Simulation summary

Calculations on rhombohedral PbSnB$_2$O$_6$ in R$\bar{3}$, No. 148 with r2SCAN+U yield a formation energy of -2.24 eV/atom. Calculations on tetragonal TaHfSe in P4/nmm, No. 129 with r2SCAN yield a formation energy of -0.86 eV/atom. With r2SCAN+rVV10, we obtain for tetragonal Sn$_2$ThS$_4$ in I$\bar{4}$2d, No. 122 a formation energy of -1.16 eV/atom. With r2SCANh, we obtain for double perovskite WCdBa$_2$O$_6$ in Fm$\bar{3}$m, No. 225 a formation energy of -2.63 eV/atom. Calculations on hexagonal TlKTe in P6$_3$/mmc, No. 194 with r2SCAN yield a formation energy of -0.76 eV/atom. Calculations on orthorhombic Al$_8$FeMn$_4$ in Immm, No. 71 with r2SCAN yield a formation energy of -0.24 eV/atom. Calculations on monoclinic TcMnO$_3$ in C2/c, No. 15 with r2SCAN+U yield a formation energy of -1.79 eV/atom. Calculations on orthorhombic GaRu$_2$Sc$_6$ in Immm, No. 71 with r2SCAN yield a formation energy of -0.46 eV/atom. With r2SCAN, we obtain for tetragonal WTa$_2$K$_2$O$_9$ in P4mm, No. 99 a formation energy of -2.72 eV/atom. Calculations on trigonal Gd$_2$CHF in P3m1, No. 156 with r2SCAN yield a formation energy of -1.57 eV/atom. With PBE, we obtain for trigonal CaMgTe$_2$O$_6$ in P3m1, No. 156 a formation energy of -1.80 eV/atom. With r2SCAN+rVV10, we obtain for tetragonal Pd$_4$NaP$_2$ in P4/nmm, No. 129 a formation energy of -0.48 eV/atom. With r2SCAN, we obtain for monoclinic CoSr$_4$O$_5$ in P2$_1$/m, No. 11 a formation energy of -2.58 eV/atom. Calculations on tetragonal Mn$_2$SrAsF$_3$ in I$\bar{4}$m2, No. 119 with r2SCAN yield a formation energy of -2.48 eV/atom. With r2SCAN, we obtain for rhombohedral SnNi$_2$Ca in R$\bar{3}$m, No. 166 a formation energy of -0.28 eV/atom. Calculations on orthorhombic AgCsSb in Cmcm, No. 63 with r2SCAN yield a formation energy of -0.34 eV/atom. Calculations on tetragonal Nb$_3$Br$_7$ in I4/mmm, No. 139 with r2SCAN+D4 yield a formation energy of -1.06 eV/atom. Calculations on Ir$_2$Cd$_2$O$_7$ pyrochlore with r2SCAN yield a formation energy of -1.04 eV/atom. Calculations on Lu4Ta2O11 in Cm with PBE yield a formation energy of -3.26 eV/atom. Calculations on tetragonal GaRh$_4$Ti$_2$Sb in P4/mmm, No. 123 with r2SCAN yield a formation energy of -0.83 eV/atom. Calculations on monoclinic Zr$_2$As$_4$O$_{13}$F$_2$ in C2, No. 5 with r2SCAN+rVV10 yield a formation energy of -2.15 eV/atom. With r2SCAN, we obtain for orthorhombic Fe$_8$CH in Immm, No. 71 a formation energy of 0.06 eV/atom. Calculations on cubic PtRe$_3$Ti$_4$ in Im$\bar{3}$m, No. 229 with PBE yield a formation energy of -0.56 eV/atom. Calculations on TmPtAl in P-62m with PBE yield a formation energy of -1.15 eV/atom. With r2SCAN, we obtain for CoSe in F-43m a formation energy of -0.30 eV/atom. In experiments on CoSe (P63/mmc), the formation enthalpy is -14.6 kcal/mol (298 K). With rev-vdW-DF2, we obtain for trigonal PtCa$_3$I$_4$ in P$\bar{3}$m1, No. 164 a formation energy of -1.39 eV/atom. With r2SCAN+D4, we obtain for monoclinic Au$_6$SeS$_3$ in Cm, No. 8 a formation energy of -0.06 eV/atom. Calculations on MnCo2B3 in P212121 with r2SCAN yield a formation energy of -0.30 eV/atom. With r2SCAN+rVV10, we obtain for orthorhombic sodium cuprate(III) in Cmcm, No. 63 a formation energy of -1.17 eV/atom. Calculations on cubic ZrFe$_3$Ba$_4$O$_{12}$ in Im$\bar{3}$, No. 204 with r2SCAN yield a formation energy of -2.55 eV/atom. Calculations on tetragonal Bi$_2$BaO$_2$F$_4$ in I4/mmm, No. 139 with HSEsol yield a formation energy of -2.53 eV/atom. Calculations on cubic double perovskite SFMO with r2SCAN yield a formation energy of -2.59 eV/atom.